Simulation summary

Al in place of Hf paired with a vacancy of O at the 180° domain wall on (100) in polar orthorhombic (Pca21) HfO2, with the tetragonal pattern kept and the polar layers in register, charge +1, defect at (0, 0, 0) and (0.25, -0.25, -0.25) of the non-polar parent's cell, 3-fold O site, one defect per 51 Å² of wall, wall moving with oxygen staying in its cation tetrahedron by r2SCAN+rVV10 (remark: not checked against measurements; depends on the cell's width) -> DW migration barrier, defect-free, same wall area 0.308 eV
vacancy of O at the head-to-tail 90° domain wall on (101) in tetragonal PbTiO3, DW area 89 Å² per defect, defect charge state +2, frac. coords. (0.5, 0, 0.5) in the nonpolar parent cell by PBEsol on r2SCAN+rVV10 geometries (remark: not checked against measurements; a lower bound) -> DW migration barrier, defect-free, same wall area 0.047 eV
Y_Hf–V_O pair at the 180° domain wall lying in the (100) plane of the polar o-phase (Pca2₁) of Hf0.5Zr0.5O2, with the tetragonal pattern reversed and the polar layers in register, cations ordered in planes that alternate along c, charge +1, defect at (0, 0, 0) and (-0.25, -0.25, 0.25) of the non-polar parent's cell, 3-fold O site, one defect per 51 Å² of wall, wall moving with oxygen crossing the cation plane by HSE06 on r2SCAN+rVV10 geometries (remark: not checked against measurements) -> DW migration barrier, defect-free, same wall area 0.106 eV
O vacancy at the 180° domain boundary on the (010) plane in polar Pca2₁ HfO2, tetragonal order reversed and polar layers in registry across the DW (local Pbca structure), defect charge +2, site (0.25, 0.75, 0.25) of the nonpolar reference cell, O site coordination 3, 1 defect/53 Å² of DW, DW propagation by O displacement across the cation plane by HSE06 on r2SCAN+rVV10 geometries (remark: not checked against measurements) -> DW migration barrier, defect-free, same wall area 0.930 eV
wurtzite AlN, 180° DW, (10-10) wall plane, V_N at the wall, zigzag IDB* kept flat while moving past a defect of charge +1, one per 93 Å² of wall, crystal biaxially strained by +2% in the basal plane by HSE06 on r2SCAN+rVV10 geometries (remark: not checked against measurements) -> DW migration barrier, defect-free, same wall area 2.491 eV
magnesium substituted on the hafnium site at the 180° domain wall on (010) in ferroelectric Pca2_1 Hf0.5Zr0.5O2, Pbca-like DW, reversed tetragonal mode, in-register polar layers, c-layered cations, q = -2, defect at nonpolar parent position (0, 0, 0), ADW = 53 Å² per defect, DW motion via the through-cation-plane O path by PBEsol on r2SCAN+rVV10 geometries (remark: not checked against measurements) -> DW migration barrier, defect-free, same wall area 0.729 eV
scandium substituting for titanium at the 180-degree domain wall on (100) in tetragonal PbTiO3, epitaxially strained to SrTiO3 (a and b fixed), charge state q = -1, defect at fractional coordinates (0.5, 0.5, 0.5) of the non-polar parent cell, one defect per 65 Å² of wall, planar wall motion by HSE06 on r2SCAN+rVV10 geometries (remark: not checked against measurements; may not be converged with the cell's length) -> DW migration barrier, defect-free, same wall area 0.402 eV
O replacing N at the 180° (21-30) DW in wurtzite-phase AlN, IDB* domain wall, kink-to-kink distance 2½ cells, step carried by the kinks already present, charge state q = +1, planar defect density of 1 per 123 Å² of wall by LDA on r2SCAN+rVV10 geometries (remark: not checked against measurements) -> DW migration barrier, defect-free, same wall area 1.448 eV
La_Hf–V_O pair at the 180° domain wall lying in the (100) plane of the polar o-phase (Pca2₁) of Hf0.5Zr0.5O2, with the tetragonal pattern reversed and the polar layers in register, cations ordered in planes that alternate along c, charge +1, defect at (0, 0, 0) and (0.25, -0.25, -0.25) of the non-polar parent's cell, 3-fold O site, one defect per 51 Å² of wall, wall moving with oxygen crossing the cation plane by LDA on r2SCAN+rVV10 geometries (remark: not checked against measurements) -> DW migration barrier, defect-free, same wall area 0.138 eV
substitutional Sc atom occupying the Li site at the (11-20) wall between 180° domains in R3c LiNbO3, Y domain wall, defect in charge state +2 at fractional (0.25, 0.25, 0.25) of the non-polar rhombohedral parent cell, 82 Å² of wall area per defect by r2SCAN on r2SCAN+rVV10 geometries (remark: not checked against measurements) -> DW migration barrier, defect-free, same wall area 0.214 eV
Sc substituting for Ga paired with O substituting for N at the 180° domain wall on (21-30) in wurtzite GaN, kinked IDB*, kink spacing 2½ cells, migrating by kink motion, charge state +1, defect at fractional coordinates (0.333, 0.667, 0) and (-0.333, 0.333, 0) of the nonpolar parent cell, one defect per 87 Å² of wall by LDA on r2SCAN+rVV10 geometries (remark: not checked against measurements) -> DW migration barrier, defect-free, same wall area 1.146 eV
fluorine substituted on the oxygen site at the 180° domain wall on (100) in ferroelectric Pca2_1 Hf0.5Zr0.5O2, with the tetragonal pattern reversed and the polar layers in register, cations ordered in planes that alternate along c, charge +1, defect at (0.25, 0.75, 0.25) of the non-polar parent's cell, 3-fold O site, one defect per 51 Å² of wall, wall moving with oxygen crossing the cation plane by PBEsol on r2SCAN+rVV10 geometries (remark: not checked against measurements) -> DW migration barrier, defect-free, same wall area 0.116 eV